First-principles data

When InZn₅Rh₄La₂ [Cmmm] is calculated with PET-OMat-S (machine-learned potential), the volume is 19 Å³ per atom. We ran GGA-PBEsol on YLi₂RbCl₆ [R3̄] (pressure: 6 GPa) and found that its static permittivity is 7.